With DFT-r2SCAN, we obtain for orthorhombic Ag₂FeSnSe₄ in Pmn2₁, orthorhombic a largest spin moment on one atom of 3.392 μB.
Calculations on Sb substituting for Fe in FeSi2 in P4/mmm (1 in 8) with MACE-MPA-0 (machine-learned potential) yield a substitution energy of 5.92 eV.
Calculations on orthorhombic TaNbWVS₈ in Pmm2, orthorhombic with r2SCAN+D3(BJ)-ATM (remark: doubtful: it includes the strain energy of another functional's geometry) yield a formation energy of -1.17 eV per atom.
With PET-OMat-S (machine-learned potential), we obtain for a Cu atom occupying a Pd lattice site (Cu_{Pd}) (13-fold site) in monoclinic Pd₆Al₅ in C2/m, monoclinic (1-in-18 replacement) a substitution energy of 1.15 eV.
With DFT-r2SCAN, we obtain for the (100) surface of Cr3Rh7 in C2/m (13.2 Å film) (remark: not the ground state; doubtful) a work function of 4.27 eV.
Calculations on tetragonal LuAg₄ in I4/m, tetragonal with r2SCAN+SOC yield a density of states within about 0.2 eV of the Fermi level of 0.307 states/eV per atom.
With PET-MAD-S 1.6 (machine-learned potential), we obtain for VMo2 in C2/m (remark: without LO-TO splitting) a highest zone-center phonon frequency of 259 cm⁻¹.
Calculations on V substituting for Zr in ZrGe2N4 in Cc (1 in 4) with DFT-PBEsol yield a net spin moment of the cell of 0.987 μB and a largest spin moment on one atom of 0.671 μB.
Calculations on the (101̄1) face of rhombohedral Ta₃C₂ in R3̄c, rhombohedral (6.7 Å thin film) with DFT-PBEsol yield a density of states within about 0.2 eV of the Fermi level of 0.603 states/eV per atom.
With AM05, we obtain for I substituting for Se (next to 1 Ba, 3 Sn and 2 Sr) in BaSrSn2Se4 in P2/m (1 in 16) a calculated widest gap near the Fermi level of 0.943 eV and a calculated gap between filled and empty levels of 0.000 eV.
Calculations on W substituting for Zr in ZrTi4Co in P4/mmm (1 in 4) with DFT-PBEsol yield a substitution energy of 0.68 eV.
With DFT-HSE06, we obtain for a N atom occupying a S lattice site (N_{S}) (site 4 of 4) in orthorhombic Y₂MnS₄ in Cmc2₁, orthorhombic (1-in-16 replacement) (remark: not the ground state) a calculated widest gap near the Fermi level of 0.859 eV, a calculated gap between filled and empty levels of 0.611 eV, a net spin moment of the cell of 19 μB and a largest spin moment on one atom of 4.528 μB.
With DFT-r2SCAN, we obtain for monoclinic Ti₂TaNb₈ in C2/m, monoclinic a shortest distance between two atoms of 2.722 Å.
With DFT-HSE06, we obtain for the (11-20) surface of InSbTe2 in R3m (10.7 Å film) an ionization potential of 4.22 eV.
With DFT-PBEsol, we obtain for a Bi atom occupying a Ge lattice site (Bi_{Ge}) (site 1 of 3) in orthorhombic Ca₂Zn₃GaGe₄ in C222, orthorhombic (1-in-12 replacement) a density of states within about 0.4 eV of the Fermi level of 0.238 states/eV per atom.
With optPBE-vdW, we obtain for the (112̄0) face of hexagonal Zr₂PtPdGa₂ in P6̄m2, hexagonal (6.7 Å thin film) a work function of 4.65 eV.
With DFT-r2SCAN, we obtain for the (010) face of orthorhombic Pt₂B in Fddd, orthorhombic (10.7 Å thin film) a work function of 5.38 eV.
With r2SCAN+rVV10+SOC, we obtain for the (100) face of tetragonal SrMgZn in P4/nmm, tetragonal (9.0 Å thin film) a calculated band gap of 0.00 eV.
With r2SCAN+D3(BJ), we obtain for monoclinic SbPTe₃ in C2/m, monoclinic a volume of 30.4 Å³ per atom.
With BEEF-vdW, we obtain for a Se atom occupying a P lattice site (Se_{P}) (9-fold site) in trigonal YbRh₆P₄ in P3, trigonal (1-in-12 replacement) (remark: doubtful: it includes the strain energy of another functional's geometry) a substitution energy of 2.16 eV.
With DFT-r2SCAN, we obtain for the (100) face of tetragonal Sr₂TiPtO₆ in I4/m, tetragonal (8.2 Å thin film) an ionization potential of 5.59 eV.
With DFT-PBEsol, we obtain for the (110) surface of BaSiF6 in Fm-3m (9.0 Å film) an electron affinity of 2.27 eV.
With DFT-PBEsol, we obtain for orthorhombic SrCuCo₂F₈ in Cmmm, orthorhombic a lowest optical phonon at the zone centre (negative if imaginary) of 20.02 cm⁻¹.
Calculations on monoclinic Rb₂SrZn₂Se₄ in C2/m, monoclinic with GW (G0W0 from HSE06) yield a calculated band gap of 3.35 eV.